When an N atom (in C9H17N2Zr; bonded to 2 C and Zr, and to Hf of the surface; one of 2 alike) of the adsorbed product of the step O-H* + ZrCp(NMe2)3 → O-Zr(C5H5)(NMe2)2* + HNMe2 on (001)-oriented monoclinic HfO$_2$ after surface hydroxylation (7.6 × 10¹⁴ OH/cm² in bridging sites) (surface coverage 0.95 nm⁻²) is calculated with PBEsol ΔSCF on r2SCAN+rVV10 geometries (remark: its lab check passed, but had no case like this; the product may have lower forms), the N 1s BE (vs. E$_{vac}$ of the adsorbate-free surface, one-point calibration to experiment) is 402.89 eV.

When an N atom (in a molecule with no bond to the surface; bonded to 2 H and C; accepting an H bond from O) of intact adsorbed ethylenediamine on α-cristobalite SiO$_2$(101) surface with 4.9 single silanol groups per nm² (surface coverage 0.61 nm⁻²) is calculated with HSE06 ΔSCF on r2SCAN+rVV10 geometries (remark: its lab check passed, but had no case like this), the N 1s BE (vs. E$_{vac}$ of the adsorbate-free surface, one-point calibration to experiment) is 405.88 eV.

When a surface N atom (bonded to 2 Si, and to Si of the adsorbate; 0.2 Å below the adsorbate-free surface's top heavy atom) beside reacted SiH2I2 (split into H2ISi (on N and Si) and I (on Si)) on clean (0001) surface of β-Si$_3$N$_4$ (surface coverage 0.67 nm⁻²) is calculated with r2SCAN ΔSCF on r2SCAN+rVV10 geometries (remark: its lab check passed, but had no case like this; the surface is metastable, as it has a lower form; other products may be lower), the N 1s BE (vs. E$_{vac}$ of the adsorbate-free surface, one-point calibration to experiment) is 403.47 eV, the N 1s chemical shift referenced to the substrate's own N 1s line is 0.83 eV, the N 1s BE shift from the substrate line (initial-state part only) is 0.87 eV and the N 1s core-level shift from the substrate line (final-state part only) is -0.04 eV.